Simulation summary

Q: What does r2SCAN+D4 give for P4N6O in Pnnm?
A: The electron effective mass is 0.63 m₀.